DFT results

According to HISS, Ag2CdSnSe3S in Pm, #6 (remark: doubtful: this method may have relaxed the cell to another structure than the given one) has a mixing enthalpy with respect to Pm Ag2CdSnS4 and Pm Ag2CdSnSe4 of 24.01 meV per atom.